We ran r2SCAN with a full core hole on an O atom (neighbours Zn at 1.92 Å (which has 4 O), Zn at 2.01 Å (3 O), Zn at 2.07 Å (4 O), Zn at 2.13 Å (4 O); 2.49 Å from the defect) at an O vacancy (charge 0; the missing O was bonded to 1 In and 3 Zn; nearest metals In at 1.6 Å, Zn at 1.8 Å, Zn at 2.3 Å, Zn at 2.4 Å and Ga at 3.6 Å) in amorphous InGaZnO_x (In/Ga/Zn molar ratio 1/1/2) (remark: such values missed their lab check; a learned potential made the glass) and found that its shift of the onset of the O K-edge absorption (relative to the same atom without the defect) is -0.01 eV and its shift of the centroid of the O K-edge absorption (relative to the same atom without the defect) is -0.35 eV.

When an O atom (neighbours Ga at 1.83 Å (which has 4 O), Ga at 1.99 Å (5 O), Zn at 2.09 Å (4 O); 3.23 Å from the defect) at an O vacancy (charge 0; the missing O was bonded to 2 Ga and 1 Zn; nearest metals Zn at 1.3 Å, Ga at 1.5 Å, Ga at 2.9 Å, Ga at 3.2 Å and Ga at 3.3 Å) in amorphous InGaZnO_x (In/Ga/Zn molar ratio 1/4/1) is calculated with LAK with a full core hole on r2SCAN geometries (remark: such values missed their lab check; a learned potential made the glass), the shift of the onset of the O K-edge absorption (relative to the same atom without the defect) is -0.42 eV and the shift of the centroid of the O K-edge absorption (relative to the same atom without the defect) is 0.06 eV.